Calculated properties

Crystal & System & Functional & Remark & net W deposition per ALD cycle at 100 °C [atoms/nm²] \\
\hline
thermal atomic layer deposition of W on W(110) from WOCl4 and (CH3)2NNH2, with WOCl4 dosed first & doses: 10 Pa for 2 s then 100 Pa for 10 s, with 5 s purges & a mean-field microkinetic model on r²SCAN+rVV10//rev-vdW-DF2 (worse than guessing on published processes) & this model missed its lab check; no growth of W; that may be false, as this functional puts deposition too far uphill & 0.00 \\